Within rev-vdW-DF2, rhombohedral Pb1 Se3 Si1 (R3m) (remark: doubtful) is found to have a c-axis lattice parameter of 32.62 angstrom.
S substituting for As (site 2 of 2) in Ga2PAs (R3m) (1 in 8) was studied in DFT-LDA (remark: doubtful), where its c-axis lattice parameter equals 38.04 angstrom.
Within GGA-PBE, lutetium incorporated on the calcium sublattice (Lu$_{\mathrm{Ca}}$) in tetragonal calcium fluoride CaF$_2$ (I4/mmm) (under +1% of biaxial strain in the (001) plane, 1 in 8) (remark: doubtful) is found to have a c-axis lattice parameter of 5.536 angstrom, a doped-site bond distance d$_{avg}$, averaged over the 8 nearest neighbours of 2.294 angstrom and an atomic volume change ΔΩ/Ω$_0$ of 0.895 %.
Within GGA-PBEsol, orthorhombic gallium aluminum arsenide Ga$_2$AlAs$_3$ (Imm2) (under +0.75% of biaxial strain in the (001) plane) (remark: doubtful) is found to have a c-axis lattice parameter of 5.615 angstrom.
Indium incorporated on the calcium sublattice (In$_{\mathrm{Ca}}$) in rhombohedral strontium calcium fluoride SrCaF$_4$ (R-3m) (under -1.5% of biaxial strain in the (0001) plane ({111} on the underlying cubic axes), 1 in 4) was studied in GGA-PBEsol (remark: doubtful), where its c-axis lattice parameter equals 19.75 angstrom.
Within r2SCAN+rVV10, lead incorporated on the antimony sublattice (Pb$_{\mathrm{Sb}}$) (3-fold site) in rhombohedral Sb2 Se2 Sn1 Te2 (R3m) (12.5% Pb) (remark: doubtful) is found to have a c-axis lattice parameter of 41.23 angstrom.
Within GGA-PBEsol, gallium incorporated on the gold sublattice (Ga$_{\mathrm{Au}}$) in orthorhombic intermetallic AgAu$_2$ (Immm) (25% Ga) (remark: doubtful) is found to have a c-axis lattice parameter of 8.530 angstrom and an atomic volume change ΔΩ/Ω$_0$ of -0.972 %.
Bismuth incorporated on the niobium sublattice (Bi$_{\mathrm{Nb}}$) (site 1 of 2) in trigonal zirconium tantalum niobium nitride ZrTaNb$_2$N$_4$ (P3m1) (under -2.4% of biaxial strain in the (0001) plane, 1 in 8) was studied in DFT-LDA (remark: doubtful), where its c-axis lattice parameter equals 11.31 angstrom.
Within GGA-PBE, oxygen incorporated on the chlorine sublattice (O$_{\mathrm{Cl}}$) (next to 2 Cr) in tetragonal thallium chromium manganese chloride Tl$_2$CrMnCl$_6$ (P4/mmm) (8.33% O) is found to have a c-axis lattice parameter of 10.01 angstrom, a doped-site bond distance d$_{avg}$, averaged over the 2 nearest neighbours of 1.848 angstrom and an atomic volume change ΔΩ/Ω$_0$ of -3.906 %.
Within GGA-PBE, oxygen incorporated on the nitrogen sublattice (O$_{\mathrm{N}}$) in tetragonal Ba1 Ca2 N1 Sb1 (P4/mmm) (25% O) (remark: doubtful) is found to have a c-axis lattice parameter of 5.429 angstrom.
Selenium incorporated on the tellurium sublattice (Se$_{\mathrm{Te}}$) in rhombohedral B2 C1 Te1 (R3m) (1 in 7) was studied in rVV10 (remark: doubtful), where its c-axis lattice parameter equals 18.54 angstrom.
As substituting for O in LaOH (P4/nmm) (1 in 8) was studied in GGA-PBE, where its c-axis lattice parameter equals 5.812 angstrom, its doped-site bond distance d$_{avg}$, averaged over the 4 nearest neighbours equals 2.799 angstrom and its atomic volume change ΔΩ/Ω$_0$ equals 8.019 %.